Computed values

[GGA-PBE] TlGaSeTe (space group C2, No. 5): minimum distance from Se to its nearest neighbors = 2.480 angstrom, maximum first-shell bond length around selenium = 2.904 angstrom
[GGA-PBE] Pb3S2Se (space group C2/m, No. 12): minimum distance from Se to its nearest neighbors = 3.068 angstrom, maximum first-shell bond length around selenium = 3.112 angstrom
[GGA-PBE] Pd3Bi2Se2 (space group C2/m, No. 12): minimum distance from Se to its nearest neighbors = 2.483 angstrom, maximum first-shell bond length around selenium = 2.490 angstrom
[GGA-PBEsol] Na2Li2OSe (space group R3m, No. 160), P = 3 GPa (remark: doubtful): minimum distance from Se to its nearest neighbors = 2.609 angstrom
[DFT-LDA] Hg6S2SeTe3 (space group Cm): minimum distance from Se to its nearest neighbors = 2.631 angstrom, maximum first-shell bond length around selenium = 2.699 angstrom
[PBE+D3(BJ)] Sb6SeTe8 (space group Cm, No. 8): minimum distance from Se to its nearest neighbors = 2.798 angstrom, maximum first-shell bond length around selenium = 2.847 angstrom
[PBE+D3(BJ)] TaMoSe4 (space group Cm): minimum distance from Se to its nearest neighbors = 2.544 angstrom, maximum first-shell bond length around selenium = 2.576 angstrom
[r2SCAN+rVV10] W2Mo2SeTe7 (space group Pm): minimum distance from Se to its nearest neighbors = 2.634 angstrom, maximum first-shell bond length around selenium = 2.721 angstrom
[GGA-PBE] Ge6SSe2Te3 (space group C2/m, No. 12): minimum distance from Se to its nearest neighbors = 2.843 angstrom, maximum first-shell bond length around selenium = 2.853 angstrom
[PBE+D3(BJ)] Bi2Sc2Se3Te3 (space group Cm, No. 8): minimum distance from Se to its nearest neighbors = 2.696 angstrom, maximum first-shell bond length around selenium = 3.219 angstrom
[PBE+D3(BJ)] ZrVS2Se2 (space group Pm, No. 6): minimum distance from Se to its nearest neighbors = 2.533 angstrom, maximum first-shell bond length around selenium = 2.670 angstrom
[GGA-PBEsol] Cd5HgSe6 (space group Cm, No. 8): minimum distance from Se to its nearest neighbors = 2.636 angstrom, maximum first-shell bond length around selenium = 2.660 angstrom
[GGA-PBEsol] Pd7Se2 (space group P2_1/c, No. 14): minimum distance from Se to its nearest neighbors = 2.436 angstrom, maximum first-shell bond length around selenium = 2.823 angstrom
[PBE+D3(BJ)] Mo4SeTe7 (space group Pm, No. 6): minimum distance from Se to its nearest neighbors = 2.517 angstrom, maximum first-shell bond length around selenium = 2.523 angstrom
[r2SCAN+D3(BJ)] TiPt3SSe7 (space group Pm, No. 6): minimum distance from Se to its nearest neighbors = 2.487 angstrom, maximum first-shell bond length around selenium = 2.729 angstrom
[GGA-PBEsol] Pb5SnS4Se2 (space group P1) (remark: doubtful: the k-mesh, or the interpolation on it, may be too coarse): minimum distance from Se to its nearest neighbors = 2.983 angstrom, maximum first-shell bond length around selenium = 3.039 angstrom